Computed values

Formula & Space group & Method & Near-Fermi-level density of states (DOS, window half-width ≈ 0.2 eV) [states/eV per atom] & Direction-averaged Drude plasma frequency [eV] & ρ × λ (directional average) [10⁻¹⁶ Ω m²] \\
\hline
Ti$_{2}$GeSi$_{3}$ & Cm & r2SCAN meta-GGA & 0.442 & 6.071 & 9.915 \\